Simulation summary

| crystal | space group | functional | mean distance from Ge to its nearest neighbour [Å] | mean distance from Sn to its nearest neighbour [Å] |
|---|---|---|---|---|
| C3GeSi3Sn5 | Cm, monoclinic | r2SCAN | 2.016 | 2.265 |
| C3Ge2Si3Sn4 | Cm, monoclinic | r2SCAN | 2.061 | 2.283 |